1. gas-phase dissociative ionization e⁻ + Si(vinyl)F → Si(vinyl)⁺ + F + 2 e⁻: PBE0-D3(BJ)//ωB97X-D3(BJ) (remark: not checked against measurements) 0 K thermochemical threshold energy 12.91 eV
2. TaF4(thf)⁻/TaF5(thf) DEA channel (gas phase, F atom loss, product anion as loosely associated fragments), thf: tetrahydrofuran: ωB97M-V//ωB97X-D3(BJ) (remark: not checked against measurements) 0 K thermochemical threshold energy 5.02 eV
3. gas-phase ion-pair formation e⁻ + i-C4H10 → iPr⁺ + CH3⁻ + e⁻, parent molecule: isobutane: ωB97M-V//ωB97X-D3(BJ) (remark: not checked against measurements) 0 K thermochemical threshold energy 10.88 eV
4. gas-phase dissociative electron attachment e⁻ + ZnEt(SMe) → Zn(SMe) + C2H5⁻: PBE0-D3(BJ)//ωB97X-D3(BJ) (remark: not checked against measurements) 0 K thermochemical threshold energy 3.08 eV
5. the gas-phase dissociative ionization e⁻ + Ru(allyl)(CO) → Ru(CO)⁺ + allyl + 2 e⁻: ωB97M-V//ωB97X-D3(BJ) (remark: not checked against measurements) 0 K thermochemical threshold energy 10.24 eV
6. gas-phase dissociative ionization e⁻ + AlMe(NEtMe) → AlMe + NEtMe⁺ (rearranged) + 2 e⁻: ωB97M-V//ωB97X-D3(BJ) (remark: not checked against measurements) 0 K thermochemical threshold energy 7.37 eV
7. reaction La(SiH3)Cl2(g) + e⁻ → LaCl2(g) + SiH3⁻(g): r²SCAN-D4//ωB97X-D3(BJ) (remark: not checked against measurements) 0 K thermochemical threshold energy 0.92 eV
8. the gas-phase dissociative ionization e⁻ + Ru(allyl)Br → RuBr⁺ + allyl + 2 e⁻: r²SCAN-D4//ωB97X-D3(BJ) (remark: not checked against measurements) 0 K thermochemical threshold energy 11.14 eV
9. the gas-phase dissociative ionization e⁻ + AlCl(NMe2) → AlCl⁺ + NMe2 + 2 e⁻: CCSD(T)//ωB97X-D3(BJ) (remark: not checked against measurements) 0 K thermochemical threshold energy 11.18 eV
10. the gas-phase dissociative ionization e⁻ + VO(OMe)2 → VO(OMe) + OCH3⁺ (rearranged) + 2 e⁻: B2GP-PLYP-D3(BJ)//ωB97X-D3(BJ) (remark: not checked against measurements) 0 K thermochemical threshold energy 11.70 eV
11. gas-phase dissociative electron attachment e⁻ + BH2(OMe) → BH2⁻ + OCH3: B2GP-PLYP-D3(BJ)//ωB97X-D3(BJ) (remark: not checked against measurements; a ground state's spin is unsure) 0 K thermochemical threshold energy 5.81 eV
12. the gas-phase ion-pair formation e⁻ + SiH(NMe2) → Si(NMe2)⁺ + H⁻ + e⁻: B2GP-PLYP-D3(BJ)//ωB97X-D3(BJ) (remark: not checked against measurements) 0 K thermochemical threshold energy 8.96 eV
13. gas-phase dissociative electron attachment e⁻ + SnMe3Br → SnMe2Br + CH3⁻: CCSD(T)//ωB97X-D3(BJ) (remark: not checked against measurements) 0 K thermochemical threshold energy 2.91 eV
14. gas-phase ion-pair formation e⁻ + Mo(MeCp)(CO)(NO) → Mo(CO)(NO)⁺ + MeCp⁻ + e⁻: B2GP-PLYP-D3(BJ)//ωB97X-D3(BJ) (remark: not checked against measurements; the double hybrid and the other functionals disagree) 0 K thermochemical threshold energy 11.18 eV
15. the gas-phase dissociative electron attachment e⁻ + ZnHF → ZnF⁻ + H: CCSD(T)//ωB97X-D3(BJ) (remark: not checked against measurements) 0 K thermochemical threshold energy 1.53 eV
16. the gas-phase dissociative electron attachment e⁻ + AlH2(NMe3) → AlH(NMe3)⁻ (as loosely held pieces) + H: PBE0-D3(BJ)//ωB97X-D3(BJ) (remark: not checked against measurements) 0 K thermochemical threshold energy 2.81 eV